* tetragonal La2AuGa12 (P4/nbm, No. 125): r2SCAN meta-GGA E_f -0.4 eV atom⁻¹
* tetragonal ZrP2Se6 (P4_2/m, No. 84): r2SCAN+rVV10 B0 25 GPa
* monoclinic K5BaNbP4 (Cc, No. 9): r2SCAN+rVV10 shifted to the HSE06 gap n (λ = 589 nm, E at 18° to c) 3.02, refractive index nb at 589 nm 3.06, n(589 nm) at 19° from the a axis 3.23
* orthorhombic DyAlO3 (Pnma, No. 62): r2SCAN meta-GGA B0 213 GPa
* cubic Ba4SrTa3O12 (Im-3m, No. 229): r2SCAN meta-GGA 400–700 nm absorption cross section per volume of a sphere in water in the small-particle limit 0.75 μm²/μm³, 700–1350 nm absorption cross section per volume of a sphere in water in the small-particle limit 3.1 μm²/μm³
* triclinic KCu4(PO4)3 (P-1, No. 2): r2SCAN meta-GGA me* (DOS) 18 m_0, effective density of states in the conduction band at 300 K 1.9e+21 cm⁻³, energy separation to the next conduction band of the same spin 0.04 eV, absolute energy difference between the majority- and minority-spin conduction band edges 0.00 eV, valence-band hole effective mass 23 m_0, hole density-of-states effective mass 12 m_0
* monoclinic Sr2ScF7 (P2_1/c, No. 14): r2SCAN meta-GGA me* (DOS) 29 m_0, effective density of states in the conduction band at 300 K 3.9e+21 cm⁻³, energy of the next conduction band above the lowest one 0.00 eV, hole density-of-states effective mass 30 m_0, effective DOS Nv (T = 300 K) 4.1e+21 cm⁻³, ΔE(VB1–VB2) 0.00 eV
* orthorhombic Cu2P8Se3Br2 (Pbcm, No. 57): r2SCAN+rVV10 shifted to the HSE06 gap calculated absorption onset relative to the band gap 0.28 eV, direct absorption onset at α = 10 μm⁻¹ 3.15 eV, α_direct at λ = 589 nm 0.00 per μm, ideal solar cell efficiency η (thickness L = 0.5 μm, direct absorption) 12.3 %
* trigonal InZrS2 (P3m1, No. 156): r2SCAN+rVV10 Re(ε) at 633 nm 4.2, optical dielectric constant (imaginary part, 633 nm) 4.0
* hexagonal LiAuAl (P6_3/mmc, No. 194): r2SCAN meta-GGA 400–700 nm absorption cross section per volume of a sphere in water in the small-particle limit 18 μm²/μm³, 700–1350 nm absorption cross section per volume of a sphere in water in the small-particle limit 2.7 μm²/μm³
* rhombohedral Ta2Ru3Ge2 (R3m, No. 160), 99Ru Mössbauer spectroscopy: r2SCAN meta-GGA average Mössbauer isomer shift (IS) referenced to ruthenium metal -0.31 mm/s
* orthorhombic Ba6Mg5Ag (Cmmm, No. 65): r2SCAN meta-GGA E_f -0.1 eV atom⁻¹
* La6CO2N3 (C2/m): r2SCAN meta-GGA La–N nearest-neighbor distance 2.60 Å, La–C nearest-neighbor distance 2.65 Å, La–O nearest-neighbor distance 2.65 Å
* triclinic C28H24N2O4S2 (P-1, No. 2): r2SCAN+rVV10 mean Bader charge on carbon atoms -0.01 e, mean Bader charge on hydrogen atoms 0.09 e, mean Bader charge on oxygen atoms -1.39 e, mean Bader charge on nitrogen atoms -1.40 e, mean Bader charge on sulfur atoms 3.14 e
* orthorhombic Mg2NiO3 (Immm, No. 71): r2SCAN+U stiffness matrix element C11 357 GPa, stiffness matrix element C12 100 GPa, stiffness matrix element C13 85.8 GPa, stiffness matrix element C22 337 GPa, stiffness matrix element C23 99.7 GPa, stiffness matrix element C33 352 GPa
* tetragonal Rb2KMgF6 (I4/m, No. 87): r2SCAN meta-GGA Curie temp. 34 K, T_MFA 110 K, Curie-Weiss temperature θCW 107 K, energy span of the magnon dispersion 543 meV
* tetragonal Nb7V (I4/mmm, No. 139): r2SCAN meta-GGA Nb 4d electron count per atom (filled states) 4.3, niobium 4d band centre (filled states only, Fermi level at zero) -1.71 eV, V 3d electron count per atom (filled states) 3.8, vanadium 3d band centre (filled states only, Fermi level at zero) -1.38 eV
* tetragonal Mg2Ag9Sn (P4/mmm, No. 123): r2SCAN meta-GGA width of the energy range where the principal components of Re ε differ in sign 0.00 eV, interband ε2 averaged over 800–2500 nm 38
* orthorhombic AcV3O9 (C222_1, No. 20): r2SCAN meta-GGA V/N 17 Å³ per atom
* rhombohedral TlHoTe2 (R-3m, No. 166): r2SCAN+rVV10 E_f -1.2 eV atom⁻¹
* monoclinic RhIr2B2 (P2_1/m, No. 11): r2SCAN meta-GGA DOS at the Fermi level (SOC included) 0.52 per eV per atom, spin-orbit-corrected cohesive energy E_coh 6.27 eV atom⁻¹
* HgN3 (P21/c): r2SCAN+rVV10 average atomic basin volume of mercury from Bader analysis 24.2 Å^3, average atomic basin volume of nitrogen from Bader analysis 13.0 Å^3
* NaNp2F9 (Pnma): r2SCAN meta-GGA Np spin moment magnitude (with SOC) 2.50 Bohr magnetons, net spin magnetic moment including spin–orbit interaction 5.74 μB per formula unit
* cubic Cs2KAsBr6 (Fm-3m, No. 225): HSE06 hybrid DFT calculated minimum direct band gap 3.68 eV, calculated Eg^SOC 3.61 eV
* rhombohedral LaMo6Se8 (R-3, No. 148): r2SCAN meta-GGA average atomic basin volume of lanthanum from Bader analysis 22.2 Å^3, average atomic basin volume of molybdenum from Bader analysis 14.3 Å^3, average atomic basin volume of selenium from Bader analysis 26.5 Å^3
* rhombohedral Bi25FeO39 (R3, No. 146): r2SCAN+U hole effective mass in the ab plane 6.3 m_0, hole effective mass along [001] 7.5 m_0
* rhombohedral ZrCu8In3 (R3m, No. 160): r2SCAN meta-GGA B0 129 GPa
* orthorhombic Ba3BAsS7 (Pnma, No. 62): r2SCAN+rVV10 shifted to the HSE06 gap calculated absorption onset relative to the band gap 0.42 eV, direct absorption onset at α = 10 μm⁻¹ 4.05 eV, α_direct at λ = 589 nm 0.00 per μm, ideal solar cell efficiency η (thickness L = 0.5 μm, direct absorption) 5.1 %
* monoclinic Cs3CuF6 (C2/m, No. 12): r2SCAN meta-GGA calculated VBM–CBM gap 2.3 eV
* tetragonal Mn4Co3Rh (I4/mmm, No. 139): r2SCAN meta-GGA logarithmic volume derivative of the magnetic moment 0.33, K 194 GPa
* orthorhombic NbNi2B4 (Immm, No. 71): r2SCAN meta-GGA plasma energy 4.19 eV, root-mean-square Fermi velocity 3.83 ×10⁵ m/s, ρ0 × λ 11.9 ×10⁻¹⁶ Ω m², minimum plasma frequency 2.77 eV, maximum Drude plasma frequency 5.17 eV, ρ × λ (best axis) 7.65 ×10⁻¹⁶ Ω m²
* RbK2TeF (P4/mmm): r2SCAN+rVV10 Te 5p electron count per atom (filled states) 5.3, band center ε_5p − E_VBM of occupied Te states -0.56 eV, F 2p electron count per atom (filled states) 5.8, band center ε_2p − E_VBM of occupied F states -4.22 eV